Computed values

melt-quenched amorphous Si-B-O-N (cation ratio Si:B = 65:35, N/(N+O) = 0.42) by r2SCAN with HSE06's shift (remark: a learned potential made the glass) => calculated Tauc bandgap Eg 4.88 eV, refractive index at a wavelength of 633 nm 1.652
amorphous Ge35Te50Se15 by r2SCAN with HSE06's shift (remark: a learned potential made the glass) => refractive index at a wavelength of 1550 nm 4.085
melt-quenched amorphous Si-Mg-B-O-N (cation ratio Si:Mg:B = 54:30:16, N/(N+O) = 0.44) by r2SCAN+rVV10 (remark: a learned potential made the glass) => mean nearest-neighbour bond distance 1.793 angstrom, ΔE_form -2.04 eV atom⁻¹
melt-quenched amorphous Al-La-Ba-O-N (cation ratio Al:La:Ba = 51:37:12, N/(N+O) = 0.32) by r2SCAN with HSE06's shift (remark: a learned potential made the glass) => calculated Tauc bandgap Eg 3.60 eV, refractive index at a wavelength of 633 nm 2.050
melt-quenched amorphous Hf-Zr-Si-O-N (cation ratio Hf:Zr:Si = 62:25:13, N/(N+O) = 0.14) by r2SCAN+rVV10 (remark: a learned potential made the glass) => material density 7.752 g/cm3, Young's modulus 146 GPa, average cation CN 5.97, mean nearest-neighbour bond distance 2.085 angstrom, ΔE_form -3.29 eV atom⁻¹
amorphous Ge7W5Te88 oxide by r2SCAN with HSE06's shift (remark: a learned potential made the glass) => calculated Tauc bandgap Eg 3.60 eV, refractive index at a wavelength of 633 nm 2.161
melt-quenched amorphous Al₀.₇Mg₀.₂₅Si₀.₀₅Ox by r2SCAN with HSE06's shift (remark: a learned potential made the glass) => calculated Tauc bandgap Eg 5.26 eV, refractive index at a wavelength of 633 nm 1.656
melt-quenched amorphous Zn₀.₇₅Hf₀.₁₄Sn₀.₁₁Ox by r²SCAN (remark: a learned potential made the glass) => static k value 16.4
amorphous Zr54Si18Sr16Hf12 oxynitride with 32% N by r2SCAN+rVV10 (remark: a learned potential made the glass) => material density 5.419 g/cm3, Young's modulus 116 GPa, average cation CN 5.80, mean nearest-neighbour bond distance 2.182 angstrom, ΔE_form -2.84 eV atom⁻¹
melt-quenched amorphous SiNaOx (Si:Na = 94:6) by r2SCAN+rVV10 (remark: a learned potential made the glass) => material density 2.234 g/cm3, Young's modulus 67.4 GPa, average cation CN 4.04, mean nearest-neighbour bond distance 1.679 angstrom, ΔE_form -2.94 eV atom⁻¹
melt-quenched amorphous tin zinc oxide (Sn₀.₅₇Zn₀.₄₃O₁.₅₇) by r²SCAN (remark: a learned potential made the glass) => static k value 15.0
amorphous Si90Al10 oxynitride with 90% N by r2SCAN+rVV10 (remark: a learned potential made the glass) => material density 3.011 g/cm3, Young's modulus 237 GPa, average cation CN 4.03, mean nearest-neighbour bond distance 1.747 angstrom, ΔE_form -1.25 eV atom⁻¹
melt-quenched amorphous Hf₀.₃₅Zr₀.₂₉Al₀.₂Si₀.₁₆Ox by r2SCAN with HSE06's shift (remark: a learned potential made the glass) => calculated Tauc bandgap Eg 5.46 eV, refractive index at a wavelength of 633 nm 1.973
melt-quenched amorphous B₀.₆₉Si₀.₃₁Ox by r²SCAN (remark: a learned potential made the glass) => static k value 3.42
melt-quenched amorphous Si-Sr-B-O-N (cation ratio Si:Sr:B = 67:24:9, N/(N+O) = 0.2) by r2SCAN with HSE06's shift (remark: a learned potential made the glass) => calculated Tauc bandgap Eg 5.39 eV, refractive index at a wavelength of 633 nm 1.643
amorphous Al51Y31Hf18 oxide by r2SCAN with HSE06's shift (remark: a learned potential made the glass) => calculated Tauc bandgap Eg 5.78 eV, refractive index at a wavelength of 633 nm 1.865
melt-quenched amorphous Si-Al-Y-O-N (cation ratio Si:Al:Y = 64:31:5, N/(N+O) = 0.58) by r2SCAN+rVV10 (remark: a learned potential made the glass) => material density 3.150 g/cm3, Young's modulus 178 GPa, average cation CN 4.24, mean nearest-neighbour bond distance 1.814 angstrom, ΔE_form -1.93 eV atom⁻¹
melt-quenched amorphous Y₀.₇₁Si₀.₂₉Ox by r²SCAN (remark: a learned potential made the glass) => static k value 14.7
melt-quenched amorphous GaSnZnOx (Ga:Sn:Zn = 90:5:5) by r2SCAN+rVV10 (remark: a learned potential made the glass) => material density 5.361 g/cm3, Young's modulus 119 GPa, average cation CN 4.62, mean nearest-neighbour bond distance 1.907 angstrom, ΔE_form -1.97 eV atom⁻¹
melt-quenched amorphous In–Ge–Se (20 at.% In, 25 at.% Ge and 55 at.% Se) by r2SCAN with HSE06's shift (remark: a learned potential made the glass; this method failed a lab check: Tauc gap, between like materials) => calculated Tauc bandgap Eg 1.03 eV
melt-quenched amorphous titanium germanium hafnium oxide (Ge/(Ti+Ge+Hf) = 0.36, Hf/(Ti+Ge+Hf) = 0.05) by r²SCAN (remark: a learned potential made the glass) => static k value 15.1
melt-quenched amorphous Al-La-O-N (cation ratio Al:La = 78:22, N/(N+O) = 0.32) by r2SCAN+rVV10 (remark: a learned potential made the glass) => material density 4.101 g/cm3, Young's modulus 138 GPa, average cation CN 4.82, mean nearest-neighbour bond distance 2.067 angstrom, ΔE_form -2.68 eV atom⁻¹
amorphous In64Si24Ga12 oxide by r2SCAN with HSE06's shift (remark: a learned potential made the glass) => refractive index at a wavelength of 633 nm 1.909
melt-quenched amorphous Ge₀.₄₄Nb₀.₃₂Si₀.₂₄Ox by r2SCAN+rVV10 (remark: a learned potential made the glass) => material density 3.446 g/cm3, Young's modulus 51.7 GPa, average cation CN 4.43, mean nearest-neighbour bond distance 1.788 angstrom, ΔE_form -2.37 eV atom⁻¹
melt-quenched amorphous Zr-Al-Hf-O-N (cation ratio Zr:Al:Hf = 48:31:21, N/(N+O) = 0.29) by r2SCAN with HSE06's shift (remark: a learned potential made the glass) => calculated Tauc bandgap Eg 3.52 eV, refractive index at a wavelength of 633 nm 2.280
amorphous Si73Al27 oxide by a learned potential => mass density ρm 2.299 g/cm3, atomic density (N) 68.85 atoms/nm³, average cation coordination 4.042
melt-quenched amorphous Ge–Si–Te–Se (35 at.% Ge, 15 at.% Si, 11 at.% Te and 39 at.% Se) by a learned potential => mass density ρm 4.280 g/cm3, atomic density (N) 34.61 atoms/nm³, mean coordination number (MCN) 3.021
melt-quenched amorphous Ge–Si–Te (12 at.% Ge, 30 at.% Si and 58 at.% Te) by r²SCAN (remark: a learned potential made the glass) => static k value 11.9
amorphous La54Hf46 oxide by r²SCAN (remark: a learned potential made the glass) => static k value 21.5
melt-quenched amorphous Ga–Ge–Sb–Se (8 at.% Ga, 24 at.% Ge, 10 at.% Sb and 58 at.% Se) by HSE06 (remark: a learned potential made the glass) => calculated bandgap energy with band tails omitted 1.99 eV
amorphous Si52H25C23 at 2.187 g/cm³ by r2SCAN with HSE06's shift (remark: a learned potential made the glass; this method failed a lab check: refractive index) => refractive index at a wavelength of 633 nm 3.072
amorphous Sc29Hf27La27Al17 oxide by r2SCAN with HSE06's shift (remark: a learned potential made the glass) => calculated Tauc bandgap Eg 5.50 eV, refractive index at a wavelength of 633 nm 2.017